Simulation summary

At the LAK on r2SCAN geometries level, O-doped SiGe (F-43m, 6.25% of Ge sites substituted, 1.5×10²¹ cm⁻³) (ordered alloy, periodic array of neutral dopants, at the undoped r2SCAN lattice, site symmetry mm2, no spin-orbit coupling) (remark: not checked against measurements; the host is distorted throughout the cell; the valence band edge is ill-defined) shows a computed mean energy of the in-gap dopant band (VBM = 0) of 0.66 eV, a computed lower edge of the impurity band (IB) in the bandgap relative to EV of 0.40 eV, a computed in-gap impurity band maximum above the valence band edge of 1.11 eV, a filling factor of the impurity band within the energy gap of 0.0 %, a fraction of the in-gap impurity band localized on O of 2 % and an in-gap IB weight on the NN atoms of O of 43 %.